First-principles data

crystal & symmetry & case & functional & remark & result \\
\hline
BN & No. 216 & Na at the B position & r2SCAN & this charge state isn't settled & QTAIM charge of the Na atom with the defect in the +1 charge state 0.80 e; QTAIM charge of the Na atom with the defect in the 0 charge state 0.80 e \\
hexagonal La$_2$O$_3$ & - & Na at the La position & r2SCAN & - & QTAIM charge of the Na atom with the defect in the 0 charge state 0.87 e; QTAIM charge of the Na atom with the defect in the -2 charge state 0.87 e \\
Si & - & substitutional Na atom & r2SCAN & this charge state isn't settled; may be far off, from a poor partition & QTAIM charge of the Na atom with the defect in the +1 charge state 0.79 e; QTAIM charge of the Na atom with the defect in the -1 charge state 0.80 e \\
anatase TiO2 & I41/amd & Na on Ti's site & r2SCAN & this charge state isn't settled & QTAIM charge of the Na atom with the defect in the +3 charge state 0.88 e; QTAIM charge of the Na atom with the defect in the +2 charge state 0.87 e; QTAIM charge of the Na atom with the defect in the +1 charge state 0.87 e; QTAIM charge of the Na atom with the defect in the 0 charge state 0.86 e; QTAIM charge of the Na atom with the defect in the -3 charge state 0.86 e \\